clean Al(111) surface, N atom (bonded to 3 Al of the surface) of reacted NO (split into N (on Al) and O (on Al)), surface coverage 0.91 nm⁻²
functional: PBEsol ΔSCF on r2SCAN+rVV10 geometries
remark: not checked against measurements; other products may be lower
core-level N 1s binding-energy shift (relative to N bonded to 3 H in gaseous NH3, after adding the adsorbate-free surface's work function): -5.59 eV

Al on Si's site with added H near the interface of nitrided SiO2 on the polar faces of 4H-SiC, 0.5 Å into the 4H-SiC from interface 1, the Si face, (0001), of 4H-SiC against nitrided SiO2
functional: TASK
remark: one site in one model; shallow levels aren't counted; its depth differs with its charge
stable charge with the Fermi level at the VBM of 4H-SiC: 0.00 e
stable charge with the Fermi level at the CBM of 4H-SiC: -2 e